Formula  Symmetry  System  Theory  Remark  Result
FeGa3  P42/mnm  Te substituting for Ga (3-fold site), 1 in 24  r²SCAN  doubtful  a-axis length 6.227 Å; c-axis lattice parameter 6.523 Å; average distance from the dopant site to its 3 nearest neighbors 2.548 Å; atomic volume change ΔΩ/Ω_0 1.782 %
N3V4  No. 139  Ti substitutional on vanadium (5-fold site), 1 in 20  r²SCAN  -  a-axis length 4.072 Å; c-axis lattice parameter 7.977 Å; average distance from the dopant site to its 5 nearest neighbors 2.036 Å; atomic volume change ΔΩ/Ω_0 0.716 %
Br6Tl2Zr  No. 148  2D form, 3 layers  r2SCAN+rVV10  -  EA 4.01 eV
Ge2NaO6Sc pyroxene  -  (0 0 1) surface plane, 5.3 Å film  BEEF-vdW  doubtful: it includes the strain energy of another functional's geometry  γ_surf 1.10 J/m2